Computed values

r2SCAN+rVV10 gives t-ZrO2(001) deposited on HfO2(010) [Pbca] an interface separation energy of 3.76 J m-2, a closest atomic contact across the interface of 2.00 Å and an interface dipole Δ of -0.00308 eV. HSE06+SOC gives the InGaAs (In content 43.75%)/InP interface grown on In0.5Al0.5As(001) a band offset CBM(second layer) − CBM(first layer) of 0.297 eV, a band offset VBM(first layer) − VBM(second layer) of 0.448 eV, a computed Eg(first layer) of 0.645 eV and a computed Eg(second layer) of 1.39 eV.